LuInGa2O6 (Cm) was studied in revPBE, where its computed energy gap equals 2.01 eV. Within HSE06 hybrid DFT, Hf2ZrTiS8 (P2/m) (+3% uniaxial strain along [010]) is found to have a computed energy gap of 1.15 eV. Within DFT (PBE), PbSrHfSnO₆ (P4/mmm) is found to have a computed energy gap of 1.49 eV. Ag₂MnSnS₄ (I-42m) (-2% biaxial strain in the (001) plane) was studied in revPBE, where its computed energy gap equals 0.00 eV. In experiments on unstrained Ag2MnSnS4 (monoclinic), the band gap is 2.0 eV.